Relaxed structures from a DFT study of Ge on Al's site in Al8SbAs7 (F-43m)

They can include metastable forms and reference structures, such as a clean host or a free molecule. Learned potentials proposed many of the starting structures, and made any amorphous part.

A periodic cell (Al31As28GeSb4, charge +1), relaxed in HSE06:
64
Lattice="0 11.485 0 -11.485 0 0 0 0 11.485" pbc="T T T"
As -8.612 2.876 0
As -2.877 2.871 0.007
As -8.614 8.609 0.007
Al -4.313 1.431 1.432
Al -1.441 4.32 1.406
Al -10.056 7.173 1.433
Al -7.166 10.045 1.406
Ge -10.008 1.478 1.465
Al -7.228 4.258 1.526
Al -4.253 7.233 1.493
Al -1.516 9.971 1.534
As -8.624 0.006 2.863
As -2.883 0.006 2.877
As -11.479 2.862 2.863
As -5.728 2.873 2.873
As -2.87 5.729 2.868
As -8.613 5.758 2.872
As -11.481 8.603 2.877
As -5.757 8.616 2.868
Al -1.441 1.402 4.32
Al -7.235 1.523 4.252
Al -9.963 4.251 4.252
Al -4.309 4.313 4.316
Al -7.174 7.177 4.315
Al -1.506 7.23 4.252
Al -10.085 10.044 4.321
Al -4.256 9.98 4.252
As -2.865 2.87 5.729
As -5.74 5.746 5.74
Sb -0.006 5.729 5.733
As -8.616 8.62 5.729
Sb -5.757 11.48 5.733
As -8.611 2.875 5.756
As -2.875 8.611 5.75
As -0.004 11.483 5.751
Al -10.055 1.431 7.172
Al -4.252 1.489 7.229
Al -1.5 4.245 7.24
Al -7.169 4.317 7.173
Al -9.998 7.233 7.229
Al -4.314 7.172 7.176
Al -7.242 9.987 7.239
Al -1.439 10.047 7.177
As -8.616 0.011 8.611
As -11.476 2.869 8.611
As -5.75 2.874 8.611
As -8.612 5.737 8.611
As -2.87 5.75 8.612
As -5.736 8.616 8.611
As -0.01 8.614 8.614
As -2.872 11.476 8.614
Al -7.162 1.41 10.041
Al -1.512 1.519 9.976
Al -4.247 4.248 9.984
Al -10.077 4.325 10.04
Al -7.238 7.239 9.984
Al -9.966 9.974 9.976
Al -1.435 7.173 10.051
Al -4.313 10.05 10.051
As -5.737 0.002 11.483
Sb -5.75 5.736 11.476
As 0.001 5.749 11.484
As -2.868 8.617 11.476
Sb -0.023 11.462 11.473

A periodic cell (Al31As28GeSb4, charge -1), relaxed in HSE06 with forces of up to 0.12 eV/Å left:
64
Lattice="0 11.485 0 -11.485 0 0 0 0 11.485" pbc="T T T"
Sb -5.712 5.759 0.013
Sb -11.342 0.132 0.14
Al -4.326 1.406 1.422
Al -1.545 4.356 1.418
Al -10.066 7.148 1.423
Al -7.117 9.927 1.419
Al -7.248 4.225 1.455
Al -4.207 7.267 1.51
Al -1.439 10.034 1.499
Ge -9.824 1.651 1.746
As -5.763 2.838 2.854
As -0.24 3.017 2.902
As -8.635 5.709 2.855
As -2.912 5.759 2.888
As -11.476 8.593 2.87
As -5.713 8.563 2.891
As -8.456 11.235 2.899
As -2.88 11.483 2.871
Al -7.237 1.404 4.221
Al -10.07 4.237 4.223
Al -1.505 7.232 4.25
Al -1.482 1.458 4.311
Al -4.329 4.28 4.301
Al -7.194 7.144 4.301
Al -10.013 9.991 4.309
Al -4.24 9.969 4.251
As -8.641 2.832 5.677
As -5.756 5.719 5.734
As -11.481 11.475 5.69
As -2.903 2.858 5.767
Sb -11.483 5.765 5.779
As -8.615 8.571 5.768
As -2.861 8.611 5.764
Sb -5.708 11.477 5.778
Al -10.061 1.412 7.143
Al -7.205 4.269 7.136
Al -1.508 4.238 7.24
Al -4.315 7.158 7.167
Al -7.235 9.965 7.241
Al -1.411 10.064 7.175
Al -4.222 1.481 7.294
Al -9.992 7.251 7.294
As -11.477 2.855 8.593
As -5.762 2.861 8.596
As -8.612 5.712 8.598
As -2.87 5.753 8.617
As -5.72 8.602 8.618
As -8.618 11.481 8.593
As -11.48 8.663 8.658
As -2.811 11.478 8.659
Al -7.173 1.409 10.027
Al -4.266 4.239 9.971
Al -10.065 4.3 10.027
Al -7.233 7.207 9.973
Al -1.431 1.5 10.055
Al -1.424 7.185 10.057
Al -9.974 10.043 10.055
Al -4.289 10.049 10.058
As -8.568 2.905 11.351
As -2.905 2.86 11.473
As -0.022 5.724 11.476
As -8.614 8.57 11.472
As -2.827 8.646 11.48
As -5.752 11.45 11.476

A periodic cell (Al31As28GeSb4, net moment 1 μB), relaxed in HSE06:
64
Lattice="0 11.485 0 -11.485 0 0 0 0 11.485" pbc="T T T"
Sb -11.471 0.011 -0.001
As -8.613 8.601 0
Al -4.316 1.425 1.421
Al -1.476 4.339 1.422
Al -10.062 7.166 1.421
Al -7.145 10.007 1.421
Ge -9.977 1.509 1.547
Al -7.236 4.25 1.496
Al -4.241 7.245 1.505
Al -1.492 9.993 1.509
As -2.878 0.008 2.869
As -5.74 2.862 2.862
As -0.091 2.947 2.886
As -8.622 5.746 2.864
As -2.887 5.747 2.873
As -11.476 8.607 2.868
As -5.739 8.598 2.876
As -8.537 11.393 2.883
Al -7.224 1.474 4.244
Al -10.01 4.262 4.245
Al -1.505 7.239 4.242
Al -4.245 9.98 4.245
Al -1.457 1.439 4.312
Al -4.319 4.307 4.305
Al -7.177 7.164 4.308
Al -10.046 10.03 4.311
As 0 0 5.719
As -8.623 2.861 5.719
As -2.889 2.869 5.742
As -5.747 5.735 5.741
As -8.616 8.598 5.741
Sb -0.01 5.755 5.752
As -2.868 8.614 5.752
Sb -5.733 11.475 5.752
Al -10.059 1.428 7.157
Al -1.509 4.248 7.234
Al -7.187 4.3 7.16
Al -4.313 7.17 7.17
Al -7.238 9.975 7.235
Al -1.428 10.059 7.17
Al -4.247 1.487 7.254
Al -9.995 7.238 7.255
As -8.614 0.006 8.595
As -11.48 2.872 8.597
As -5.761 2.868 8.606
As -8.616 5.724 8.611
As -2.874 5.753 8.614
As -5.73 8.609 8.614
As -0.005 8.631 8.621
As -2.854 11.479 8.625
Al -7.175 1.411 10.041
Al -1.489 1.516 9.993
Al -4.258 4.245 9.978
Al -10.074 4.309 10.043
Al -7.24 7.229 9.98
Al -1.434 7.183 10.05
Al -9.968 9.994 9.99
Al -4.304 10.051 10.052
As -8.595 2.888 11.439
As -2.882 2.875 11.483
Sb -5.736 5.75 11.481
As -0.014 5.741 11.475
As -2.863 8.621 11.477
As -5.743 11.475 11.478

A periodic cell (Al31As28GeSb4, charge +1), relaxed in DD-RSH-CAM:
64
Lattice="0 11.485 0 -11.485 0 0 0 0 11.485" pbc="T T T"
As -8.611 2.877 -0.001
As -2.877 2.872 0.007
As -8.614 8.609 0.007
Al -4.313 1.43 1.432
Al -1.441 4.319 1.407
Al -10.056 7.173 1.432
Al -7.166 10.045 1.407
Ge -10.009 1.477 1.464
Al -7.228 4.258 1.526
Al -4.253 7.233 1.493
Al -1.516 9.97 1.534
As -8.623 0.006 2.864
As -2.883 0.006 2.877
As -11.48 2.863 2.864
As -5.727 2.873 2.872
As -2.87 5.73 2.868
As -8.613 5.759 2.872
As -11.481 8.603 2.877
As -5.756 8.616 2.868
Al -1.441 1.402 4.32
Al -7.235 1.523 4.252
Al -9.963 4.251 4.252
Al -4.309 4.313 4.316
Al -7.174 7.177 4.315
Al -1.506 7.23 4.252
Al -10.084 10.045 4.321
Al -4.256 9.98 4.252
As -2.865 2.87 5.729
As -5.74 5.746 5.74
Sb -0.006 5.729 5.733
As -8.616 8.621 5.729
Sb -5.757 11.48 5.733
As -8.611 2.875 5.756
As -2.875 8.611 5.751
As -0.004 11.483 5.751
Al -10.055 1.431 7.172
Al -4.252 1.489 7.229
Al -1.5 4.245 7.24
Al -7.169 4.317 7.174
Al -9.998 7.233 7.229
Al -4.314 7.172 7.176
Al -7.242 9.987 7.24
Al -1.439 10.047 7.177
As -8.616 0.011 8.611
As -11.475 2.869 8.611
As -5.749 2.874 8.611
As -8.612 5.737 8.611
As -2.87 5.75 8.612
As -5.736 8.616 8.611
As -0.01 8.614 8.614
As -2.872 11.476 8.614
Al -7.162 1.411 10.041
Al -1.512 1.519 9.975
Al -4.246 4.248 9.984
Al -10.076 4.325 10.041
Al -7.238 7.24 9.984
Al -9.966 9.974 9.975
Al -1.435 7.173 10.051
Al -4.313 10.05 10.052
As -5.737 0.002 11.483
As -11.484 5.749 11.484
Sb -5.75 5.736 11.476
As -2.868 8.617 11.475
Sb -0.026 11.46 11.471

A periodic cell (Al31As28GeSb4, charge -1), relaxed in DD-RSH-CAM with forces of up to 0.12 eV/Å left:
64
Lattice="0 11.485 0 -11.485 0 0 0 0 11.485" pbc="T T T"
Sb -5.712 5.76 0.017
Sb -11.337 0.137 0.148
Al -4.325 1.406 1.422
Al -1.546 4.354 1.414
Al -10.066 7.149 1.423
Al -7.119 9.925 1.415
Al -7.249 4.224 1.459
Al -4.205 7.27 1.514
Al -1.441 10.033 1.501
Ge -9.818 1.657 1.752
As -5.762 2.837 2.854
As -0.236 3.012 2.894
As -8.636 5.71 2.855
As -2.909 5.757 2.887
As -11.477 8.592 2.87
As -5.715 8.565 2.89
As -8.461 11.239 2.892
As -2.881 11.482 2.87
Al -7.24 1.408 4.218
Al -10.066 4.233 4.219
Al -1.506 7.232 4.25
Al -1.481 1.456 4.31
Al -4.328 4.279 4.301
Al -7.195 7.146 4.301
Al -10.016 9.992 4.307
Al -4.239 9.968 4.251
As -8.641 2.832 5.678
As -5.756 5.718 5.733
As -11.48 11.475 5.69
As -2.9 2.857 5.765
Sb -11.481 5.764 5.776
As -8.617 8.574 5.767
As -2.861 8.611 5.765
Sb -5.71 11.479 5.776
Al -10.061 1.413 7.144
Al -7.206 4.268 7.137
Al -1.509 4.238 7.24
Al -4.315 7.157 7.167
Al -7.234 9.965 7.241
Al -1.411 10.063 7.175
Al -4.221 1.481 7.295
Al -9.992 7.252 7.295
As -11.477 2.855 8.592
As -5.764 2.861 8.598
As -8.612 5.71 8.6
As -2.87 5.754 8.617
As -5.719 8.602 8.618
As -8.619 11.481 8.592
As -11.48 8.665 8.659
As -2.809 11.479 8.661
Al -7.175 1.406 10.028
Al -4.266 4.24 9.971
Al -10.068 4.298 10.028
Al -7.232 7.207 9.973
Al -1.43 1.501 10.057
Al -1.424 7.186 10.057
Al -9.974 10.044 10.056
Al -4.289 10.049 10.058
As -8.571 2.902 11.356
As -2.906 2.859 11.471
As -0.022 5.724 11.476
As -8.615 8.568 11.47
As -2.827 8.646 11.479
As -5.751 11.45 11.477

A periodic cell (Al31As28GeSb4, net moment 1 μB), relaxed in DD-RSH-CAM:
64
Lattice="0 11.485 0 -11.485 0 0 0 0 11.485" pbc="T T T"
Sb -11.471 0.011 0.002
As -8.613 8.601 -0.001
Al -4.316 1.425 1.421
Al -1.477 4.338 1.421
Al -10.062 7.166 1.421
Al -7.145 10.007 1.419
Ge -9.977 1.508 1.548
Al -7.235 4.251 1.497
Al -4.24 7.247 1.507
Al -1.493 9.991 1.511
As -2.878 0.009 2.869
As -5.739 2.863 2.862
As -0.088 2.945 2.881
As -8.622 5.747 2.864
As -2.886 5.746 2.872
As -11.475 8.606 2.868
As -5.74 8.599 2.876
As -8.539 11.396 2.878
Al -7.224 1.476 4.243
Al -10.009 4.262 4.244
Al -1.506 7.239 4.242
Al -4.245 9.978 4.244
Al -1.455 1.439 4.311
Al -4.318 4.307 4.305
Al -7.177 7.165 4.308
Al -10.046 10.031 4.309
As 0 0 5.719
As -8.623 2.861 5.719
As -2.888 2.868 5.742
As -5.746 5.735 5.74
As -8.617 8.599 5.74
Sb -0.009 5.755 5.751
As -2.868 8.614 5.752
Sb -5.733 11.475 5.751
Al -10.059 1.428 7.156
Al -1.509 4.248 7.234
Al -7.187 4.3 7.16
Al -4.313 7.17 7.17
Al -7.238 9.975 7.235
Al -1.428 10.059 7.171
Al -4.247 1.487 7.255
Al -9.995 7.238 7.256
As -8.614 0.006 8.594
As -11.48 2.872 8.596
As -5.762 2.868 8.608
As -8.617 5.723 8.612
As -2.874 5.753 8.614
As -5.73 8.61 8.614
As -0.005 8.632 8.622
As -2.853 11.48 8.626
Al -7.176 1.409 10.043
Al -1.488 1.518 9.993
Al -4.259 4.245 9.978
Al -10.075 4.308 10.045
Al -7.239 7.228 9.979
Al -1.434 7.183 10.05
Al -9.967 9.995 9.991
Al -4.304 10.051 10.052
As -8.597 2.886 11.444
As -2.883 2.875 11.483
As -0.015 5.741 11.476
Sb -5.735 5.75 11.482
As -2.863 8.622 11.476
As -5.742 11.474 11.478
